Calculated properties

formula  symmetry  method  density [g/cm³]  energy above competing phases [meV/atom]  cohesive energy [eV/atom]  states at Fermi level [per eV per atom]  lab value
delta-titanium dihydride  Fm-3m  PBE  3.83  2  3.77  0.70  density = 3.752 g/cm³ (fcc); TiH2 (phase not stated): cohesive energy = 3.59 eV per atom